Calculations on In4Te3S3 (No. 1) with SevenNet-0+D3(BJ) (machine-learned potential) yield a heat of formation of -0.42 eV per atom.